Calculated properties

## tetragonal FePd$_8$ (space group I4/mmm, no. 139)
SevenNet-0 (machine-learned potential) results
lowest Γ-point phonon frequency excluding acoustic modes (imaginary reported as negative): 79.34 cm^-1

## triclinic C$_{36}$H$_{30}$N$_4$ (space group P-1, no. 2), under 2 GPa
r2SCAN+D3(BJ) results
lowest Γ-point phonon frequency excluding acoustic modes (imaginary reported as negative): 63.05 cm^-1

## La2RuFeSi4 (space group Amm2)
PET-OMat-S (machine-learned potential) results
lowest Γ-point phonon frequency excluding acoustic modes (imaginary reported as negative): 99.16 cm^-1

## trigonal Ni$_7$Pt$_2$ (space group P-31m, no. 162)
MACE-MPA-0 (machine-learned potential) results
lowest Γ-point phonon frequency excluding acoustic modes (imaginary reported as negative): 83.36 cm^-1

## tetragonal NbCr$_4$Mo$_5$ (space group P4/mmm, no. 123)
PET-OMat-S (machine-learned potential) results
lowest Γ-point phonon frequency excluding acoustic modes (imaginary reported as negative): 62.42 cm^-1

## tetragonal HfTaAg (space group P4/nmm, no. 129)
HSE06 results
lowest Γ-point phonon frequency excluding acoustic modes (imaginary reported as negative): 71.85 cm^-1

## Pt3AuZn4 (space group P4/mmm)
MACE-MPA-0 (machine-learned potential) results
lowest Γ-point phonon frequency excluding acoustic modes (imaginary reported as negative): 39.33 cm^-1

## hexagonal TiZr$_3$SiGe (space group P-6m2, no. 187)
MACE-MPA-0 (machine-learned potential) results
lowest Γ-point phonon frequency excluding acoustic modes (imaginary reported as negative): 75.78 cm^-1

## Pt4ZnO8 (space group R-3m)
CHGNet 0.3.0 (machine-learned potential) results
lowest Γ-point phonon frequency excluding acoustic modes (imaginary reported as negative): -355.2 cm^-1

## tetragonal HfPd$_2$Cu (space group I4/mmm, no. 139)
PET-MAD-S 1.6 (machine-learned potential) results
lowest Γ-point phonon frequency excluding acoustic modes (imaginary reported as negative): 129.5 cm^-1

## TaNbAs2 (space group Imm2), -2.4% biaxial strain in the (001) plane
r²SCAN results
lowest Γ-point phonon frequency excluding acoustic modes (imaginary reported as negative): 135.1 cm^-1

## NiAs-type TiTe (space group P63/mmc)
r²SCAN results
lowest Γ-point phonon frequency excluding acoustic modes (imaginary reported as negative): 126.9 cm^-1